First-principles data

At the DFT (r2SCAN) level, Ag1 Lu1 O8 S2 (space group P21/m) shows a field gradient Vzz (Ag) of 8.51 ×10²¹ V/m², a field gradient's asymmetry (Ag) of 0.80, a field gradient Vzz (Lu) of 13.5 ×10²¹ V/m², a field gradient's asymmetry (Lu) of 0.49, a quadrupole coupling size (Lu) of 1138 MHz and a highest NQR line (Lu) of 238 MHz. According to r2SCAN+rVV10, Cs1 Hf1 Li1 Se3 (space group Cmcm) has a field gradient Vzz (Cs) of 9.03 ×10²¹ V/m², a field gradient's asymmetry (Cs) of 0.27, a quadrupole coupling size (Cs) of 0.749 MHz, a highest NQR line (Cs) of 0.159 MHz, a field gradient Vzz (Li) of -0.019 ×10²¹ V/m² and a field gradient's asymmetry (Li) of 0.08. According to DFT (r2SCAN), Fe7 Rh1 (space group Im-3m) has a field gradient Vzz (Rh) of 0.00 ×10²¹ V/m². At the DFT (r2SCAN) level, GdY3(PO4)4 (space group Cm) shows a field gradient Vzz (Gd) of -5.43 ×10²¹ V/m², a field gradient's asymmetry (Gd) of 0.29, a quadrupole coupling size (Gd) of 167 MHz and a highest NQR line (Gd) of 84.5 MHz. At the DFT (r2SCAN) level, Au1 N2 Ti3 (space group P63/mmc) shows a field gradient Vzz (N) of 0.09 ×10²¹ V/m², a field gradient's asymmetry (N) of 0.00, a quadrupole coupling size (N) of 0.044 MHz and a highest NQR line (N) of 0.033 MHz. At the DFT (r2SCAN) level, Ni2In-type SrF2 shows a field gradient Vzz (Sr) of 12.0 ×10²¹ V/m², a field gradient's asymmetry (Sr) of 0.00, a quadrupole coupling size (Sr) of 88.3 MHz and a highest NQR line (Sr) of 14.7 MHz. According to r2SCAN+rVV10, C10H9BrO3 (space group P21) has a field gradient Vzz (Br) of 74.6 ×10²¹ V/m², a field gradient's asymmetry (Br) of 0.05, a quadrupole coupling size (Br) of 557 MHz and a highest NQR line (Br) of 278 MHz. According to DFT (r2SCAN), Ga3 Sc5 Y1 (space group P63/mcm) has a field gradient Vzz (Y) of 0.70 ×10²¹ V/m², a field gradient's asymmetry (Y) of 0.00, a field gradient Vzz (Ga) of 3.05 ×10²¹ V/m², a field gradient's asymmetry (Ga) of 0.87, a quadrupole coupling size (Ga) of 12.6 MHz and a highest NQR line (Ga) of 7.06 MHz. According to DFT (r2SCAN), MoAlB MAB phase has a field gradient Vzz (Mo) of 2.64 ×10²¹ V/m², a field gradient's asymmetry (Mo) of 0.47, a quadrupole coupling size (Mo) of 1.40 MHz, a highest NQR line (Mo) of 0.405 MHz, a field gradient Vzz (Al) of -1.21 ×10²¹ V/m² and a field gradient's asymmetry (Al) of 0.54. According to r2SCAN+rVV10, Bi2 Ca1 Sc1 (space group R-3m) has a field gradient Vzz (Ca) of -0.10 ×10²¹ V/m², a field gradient's asymmetry (Ca) of 0.00, a quadrupole coupling size (Ca) of 0.099 MHz, a highest NQR line (Ca) of 0.021 MHz, a field gradient Vzz (Sc) of -0.11 ×10²¹ V/m² and a field gradient's asymmetry (Sc) of 0.00. At the r2SCAN+rVV10 level, Br6 Hg2 Zn1 (space group C2/c) shows a field gradient Vzz (Zn) of -4.62 ×10²¹ V/m², a field gradient's asymmetry (Zn) of 0.44, a quadrupole coupling size (Zn) of 13.6 MHz and a highest NQR line (Zn) of 3.95 MHz. According to r2SCAN+rVV10, Al2 K3 Sb3 (space group Cmcm) has a field gradient Vzz (Al) of -2.09 ×10²¹ V/m², a field gradient's asymmetry (Al) of 0.56, a quadrupole coupling size (Al) of 7.41 MHz and a highest NQR line (Al) of 2.11 MHz. According to r2SCAN+rVV10, Sr4Bi2O (space group I4mm) has a field gradient Vzz (O) of 3.66 ×10²¹ V/m², a field gradient's asymmetry (O) of 0.00, a quadrupole coupling size (O) of 2.27 MHz and a highest NQR line (O) of 0.680 MHz. At the DFT (r2SCAN) level, Al2 Cu1 Fe1 Ir2 Ti2 (space group P-4m2) shows a field gradient Vzz (Al) of -0.48 ×10²¹ V/m², a field gradient's asymmetry (Al) of 0.84, a quadrupole coupling size (Al) of 1.70 MHz and a highest NQR line (Al) of 0.463 MHz. According to r2SCAN+rVV10, GdNpCl6 (space group C2) has a field gradient Vzz (Gd) of 4.44 ×10²¹ V/m², a field gradient's asymmetry (Gd) of 0.42, a quadrupole coupling size (Gd) of 136 MHz and a highest NQR line (Gd) of 70.2 MHz. At the DFT (r2SCAN) level, In2 Ir1 Zr1 (space group Cmcm) shows a field gradient Vzz (Zr) of 11.8 ×10²¹ V/m², a field gradient's asymmetry (Zr) of 0.41, a quadrupole coupling size (Zr) of 50.3 MHz, a highest NQR line (Zr) of 14.6 MHz, a field gradient Vzz (In) of -10.2 ×10²¹ V/m² and a field gradient's asymmetry (In) of 0.04. At the r2SCAN+rVV10 level, frolovite (Ca[B(OH)4]2) shows a field gradient Vzz (Ca) of -1.13 ×10²¹ V/m², a field gradient's asymmetry (Ca) of 0.51, a quadrupole coupling size (Ca) of 1.12 MHz and a highest NQR line (Ca) of 0.233 MHz. According to DFT (r2SCAN), Al1 La14 Mg1 (space group P4/mmm) has a field gradient Vzz (Mg) of 0.16 ×10²¹ V/m², a field gradient's asymmetry (Mg) of 0.00, a quadrupole coupling size (Mg) of 0.764 MHz, a highest NQR line (Mg) of 0.229 MHz, a field gradient Vzz (Al) of 0.24 ×10²¹ V/m² and a field gradient's asymmetry (Al) of 0.00. According to DFT (r2SCAN), In1 Na1 S2 (space group R-3m) has a field gradient Vzz (Na) of -0.23 ×10²¹ V/m², a field gradient's asymmetry (Na) of 0.00, a quadrupole coupling size (Na) of 0.571 MHz, a highest NQR line (Na) of 0.286 MHz, a field gradient Vzz (In) of 1.10 ×10²¹ V/m² and a field gradient's asymmetry (In) of 0.00. According to DFT (r2SCAN), Au2 Sc1 Zr1 (space group P4/mmm) has a field gradient Vzz (Sc) of 1.19 ×10²¹ V/m², a field gradient's asymmetry (Sc) of 0.00, a quadrupole coupling size (Sc) of 6.31 MHz, a highest NQR line (Sc) of 1.35 MHz, a field gradient Vzz (Zr) of -3.38 ×10²¹ V/m² and a field gradient's asymmetry (Zr) of 0.00. At the DFT (r2SCAN) level, Sr6GaRu2O12 (space group C2/m) shows a field gradient Vzz (Ga) of -6.79 ×10²¹ V/m², a field gradient's asymmetry (Ga) of 0.01, a quadrupole coupling size (Ga) of 28.1 MHz, a highest NQR line (Ga) of 14.0 MHz, a field gradient Vzz (Ru) of 3.06 ×10²¹ V/m² and a field gradient's asymmetry (Ru) of 0.66. At the DFT (r2SCAN) level, Sr3 Zn2 (space group Immm) shows a field gradient Vzz (Zn) of 2.16 ×10²¹ V/m², a field gradient's asymmetry (Zn) of 0.93, a quadrupole coupling size (Zn) of 6.38 MHz and a highest NQR line (Zn) of 1.71 MHz. According to DFT (r2SCAN), Cr1 Cu3 S2 Te2 (space group Cmm2) has a field gradient Vzz (Cr) of 1.21 ×10²¹ V/m², a field gradient's asymmetry (Cr) of 0.58, a quadrupole coupling size (Cr) of 4.40 MHz, a highest NQR line (Cr) of 2.32 MHz, a field gradient Vzz (Te) of -5.38 ×10²¹ V/m² and a field gradient's asymmetry (Te) of 0.15. According to DFT (r2SCAN), P3 Pt7 Sc1 Y2 (space group I-4m2) has a field gradient Vzz (Y) of 1.07 ×10²¹ V/m², a field gradient's asymmetry (Y) of 0.82 and a field gradient Vzz (Sc) of 0.04 ×10²¹ V/m².